Calculated properties

Al7BN8 [Cm, monoclinic], Re atom occupying an Al lattice site, an ordered alloy, on the 4b site with 4 N neighbours at a mean 1.90 Å by DD-RSH-CAM → nearest-neighbor Re-N distance (charge state +1) 1.94 Å, off-center displacement of Re (charge state +1) 0.20 Å, nearest-neighbor Re-N distance (charge state 0) 1.94 Å, off-center displacement of Re (charge state 0) 0.31 Å, nearest-neighbor Re-N distance (charge state -1) 2.06 Å, off-center displacement of Re (charge state -1) 0.31 Å